First-principles data

With a collision-limit estimate on PBE0-D3(BJ), we obtain for the gas-phase reaction Ta(SiH3)Cl4 → TaCl4 + SiH3 (remark: not checked against measurements) a log10 k∞ (s⁻¹), upper bound, 200 °C of -2.4, a log10 k∞ (s⁻¹), upper bound, 300 °C of 1.1 and a log10 k∞ (s⁻¹), upper bound, 400 °C of 3.5.